First-principles data

We ran DFT (PBEsol) on Hf<sub>Y</sub> in yttrium bismuth oxide Y<sub>2</sub>BiO<sub>2</sub> (I4/mmm) (with 25% hafnium) (remark: doubtful: the average over energy may be far from the value at the Fermi level itself, and can even change the other way) and found that its density of states N(E) averaged over approximately E<sub>F</sub> ± 0.4 eV is 0.213 states/eV per atom.

We ran vdW-DF2 on C1 Ge4 Si4 Sn1 (I-4m2) and found that its density of states N(E) averaged over approximately E<sub>F</sub> ± 0.4 eV is 0.162 states/eV per atom.

When intermetallic YScAuAg (F-43m) is calculated with optPBE-vdW, the density of states N(E) averaged over approximately E<sub>F</sub> ± 0.4 eV is 0.923 states/eV per atom.

When ZrPtZn (P-62m) is calculated with DFT-LDA, the density of states N(E) averaged over approximately E<sub>F</sub> ± 0.4 eV is 0.610 states/eV per atom.

We ran r2SCAN meta-GGA on Co<sub>Ir</sub> in intermetallic Zr<sub>3</sub>Ir (C2) (1/8 substitution) and found that its density of states N(E) averaged over approximately E<sub>F</sub> ± 0.4 eV is 1.097 states/eV per atom.

We ran HSE06 hybrid DFT on Zn<sub>Fe</sub><sup>×</sup> (14-fold site) in intermetallic Fe<sub>8</sub>Zn (I4/mmm) (periodic cell with 27 atoms) and found that its density of states N(E) averaged over approximately E<sub>F</sub> ± 0.4 eV is 0.370 states/eV per atom, its degree of spin polarisation around E<sub>F</sub> is -45.48 %, its total spin magnetic moment of the cell is 62.95 μ_B and its largest local magnetic moment (spin contribution) is 2.966 μ_B.

We ran WC on Zn (zinc) (R-3m) and found that its density of states N(E) averaged over approximately E<sub>F</sub> ± 0.4 eV is 0.264 states/eV per atom.

We ran r2SCAN meta-GGA on P substituting for Bi in Sc2Zr2BiAs (I4mm) (1 in 5) and found that its density of states N(E) averaged over approximately E<sub>F</sub> ± 0.4 eV is 0.811 states/eV per atom.

When Au<sub>Mg</sub> (13-fold site) in intermetallic Mg<sub>6</sub>CoSn<sub>2</sub> (P-62m) (1/18 substitution) is calculated with DFT (PBEsol), the density of states N(E) averaged over approximately E<sub>F</sub> ± 0.4 eV is 0.474 states/eV per atom.

When ordered Hf<sub>2</sub>Sn<sub>0.5</sub>Ge<sub>0.5</sub> (P4/mcc) is calculated with DFT (PBEsol), the density of states N(E) averaged over approximately E<sub>F</sub> ± 0.4 eV is 0.485 states/eV per atom, the G<sub>Hill</sub> is 79.92 GPa, the Young's modulus (Voigt–Reuss–Hill average) is 199.5 GPa, the c<sub>11</sub> is 216.6 GPa, the c<sub>12</sub> is 91.07 GPa and the c<sub>13</sub> is 82.32 GPa.

We ran DFT-LDA on ordered Sn<sub>0.125</sub>Ge<sub>0.75</sub>Si<sub>0.125</sub> (Cm) and found that its density of states N(E) averaged over approximately E<sub>F</sub> ± 0.4 eV is 0.065 states/eV per atom.

We ran r2SCAN meta-GGA on W3Mo4 (I4/mmm) and found that its density of states N(E) averaged over approximately E<sub>F</sub> ± 0.4 eV is 0.522 states/eV per atom.

When intermetallic Pd<sub>2</sub>Al (Pnma) is calculated with AM05, the density of states N(E) averaged over approximately E<sub>F</sub> ± 0.4 eV is 0.353 states/eV per atom.

When Ca2Zn4Ga3Al (C222) is calculated with DFT (PBEsol), the density of states N(E) averaged over approximately E<sub>F</sub> ± 0.4 eV is 0.330 states/eV per atom.

We ran r2SCAN meta-GGA on N<sub>i</sub><sup>×</sup> in intermetallic Sc<sub>2</sub>MnPt<sub>9</sub> (P4/mmm) (periodic cell with 24 atoms) and found that its density of states N(E) averaged over approximately E<sub>F</sub> ± 0.4 eV is 0.570 states/eV per atom, its degree of spin polarisation around E<sub>F</sub> is 11.76 %, its total spin magnetic moment of the cell is 9.547 μ_B and its largest local magnetic moment (spin contribution) is 4.073 μ_B.

We ran rVV10 on Te<sub>S</sub> (site 1 of 4) in 6R-tantalum disulfide (1/16 substitution) (remark: doubtful: the cells may differ in a second way, such as a distortion that only some of them made, so their differences needn't come from the stated change) and found that its density of states N(E) averaged over approximately E<sub>F</sub> ± 0.4 eV is 0.539 states/eV per atom.

When Ba2CuSi3 (Fmmm) is calculated with HSE06 hybrid DFT, the density of states N(E) averaged over approximately E<sub>F</sub> ± 0.4 eV is 0.206 states/eV per atom.

We ran HSE06 hybrid DFT on a neutral Pt vacancy (site 2 of 4) in Ca2Pt7CuP3 (I-4m2) (26-atom cell) and found that its density of states N(E) averaged over approximately E<sub>F</sub> ± 0.4 eV is 0.312 states/eV per atom.

We ran DFT (PBEsol) on intermetallic ZrNi<sub>2</sub>In<sub>5</sub> (C2/m) and found that its density of states N(E) averaged over approximately E<sub>F</sub> ± 0.4 eV is 0.370 states/eV per atom.

We ran HISS on Cu<sub>In</sub> (11-fold site) in intermetallic Ni<sub>2</sub>In<sub>3</sub> (P-3m1) (1/18 substitution) (remark: doubtful: the average over energy may be far from the value at the Fermi level itself, and can even change the other way) and found that its density of states N(E) averaged over approximately E<sub>F</sub> ± 0.4 eV is 0.257 states/eV per atom.

We ran DFT-LDA on I<sub>Se</sub> (site 2 of 2) in Ga1 S3 Se4 Y8 (R-3m) (1/8 substitution) and found that its density of states N(E) averaged over approximately E<sub>F</sub> ± 0.4 eV is 0.380 states/eV per atom.

We ran r²SCAN+D3(BJ) on Sn<sub>i</sub><sup>×</sup> in zirconium tin sulfide Zr<sub>5</sub>Sn<sub>3</sub>S (P6<sub>3</sub>/mcm) (periodic cell with 36 atoms) (remark: doubtful: the average over energy may be far from the value at the Fermi level itself, and can even change the other way) and found that its density of states N(E) averaged over approximately E<sub>F</sub> ± 0.4 eV is 0.444 states/eV per atom.

When C<sub>B</sub> in CrB-type manganese monoboride (with 12.5% carbon) is calculated with DFT-LDA, the density of states N(E) averaged over approximately E<sub>F</sub> ± 0.4 eV is 0.727 states/eV per atom, the degree of spin polarisation around E<sub>F</sub> is 21.78 %, the total spin magnetic moment of the cell is 12.35 μ_B and the largest local magnetic moment (spin contribution) is 1.563 μ_B.

We ran BEEF-vdW on Sr3Mg4Au4 (Immm) and found that its density of states N(E) averaged over approximately E<sub>F</sub> ± 0.4 eV is 0.491 states/eV per atom.